compound & space group & theory & bulk modulus K [GPa] & measured \\
\hline
HfMoO4 & C2/m & PBEsol & 169 & - \\
NiSc$_{2}$As & P2$_{1}$/m, #11 & r²SCAN+rVV10 & 108 & - \\
CsCl-type ZnMn & - & r2SCAN & 94 & - \\
Ag$_{2}$SiSe$_{3}$ & Cc, #9 & r2SCAN & 34 & - \\
Be$_{2}$CdSe$_{3}$ & Fdd2, #43 & r²SCAN+rVV10 & 69 & - \\
V$_{2}$Al$_{2}$O$_{7}$ & C2/c, #15 & r²SCAN+U & 137 & - \\
Al8SbAs7 & F-43m & r²SCAN+rVV10 & 74 & - \\
Bi$_{3}$Au & R$\bar{3}$m, #166 & r²SCAN+rVV10 & 68 & - \\
TaMnO$_{4}$ & P2/c, #13 & r2SCAN & 190 & - \\
La2SiO5 & P21/c & r2SCAN & 101 & - \\
ZnNdCsTe$_{3}$ & Cmcm, #63 & r²SCAN+rVV10 & 21 & - \\
CuPd$_{4}$ & I4/mmm, #139 & PBEsol & 198 & - \\
Ga$_{2}$Si$_{2}$O$_{7}$ & P2$_{1}$/c, #14 & r²SCAN+rVV10 & 132 & - \\
KO3 & I4/mcm & r²SCAN+U & 22 & - \\
ZrDy$_{2}$N$_{3}$ & P$\bar{3}$m1, #164 & r2SCAN & 206 & - \\
ZnGa4As4S & R3m & r2SCAN & 73 & - \\
Li2Si & R-3m & r2SCAN & 34 & - \\
Ga$_{2}$Ge$_{4}$O$_{11}$ & P$\bar{1}$, #2 & r²SCAN+rVV10 & 53 & - \\
In$_{2}$ScSe$_{4}$ & R$\bar{3}$m, #166 & r²SCAN+rVV10 & 35 & - \\
cubic GaN & - & r2SCAN & 197 & GaN (P63mc): bulk modulus = 180 GPa \\
Zn$_{4}$Pd$_{4}$Ti$_{3}$ & C2/m, #12 & r2SCAN & 135 & - \\
Nb$_{2}$Te$_{2}$Se & P2$_{1}$/m, #11 & r2SCAN & 26 & - \\
TaZr$_{3}$N$_{2}$ & R$\bar{3}$m, #166 & r2SCAN & 195 & - \\
YZrO3 & C2 & r2SCAN & 168 & - \\